First-principles data

A H–H defect pair (H$_{\mathrm{i}}$–H$_{\mathrm{i}}$) in rutile (TiO$_2$) (charge 0, spin 1, about C1 symmetry, nucleus: O with 3 Ti at 1.87 to 2.03 Å, 5.85 Å from the atom with the most spin) was studied in DD-PBE0 on HSE06 geometries (remark: the sign means little, as η is near 1), where its quadrupole coupling eQVzz/h of ¹⁷O equals 1.29 MHz.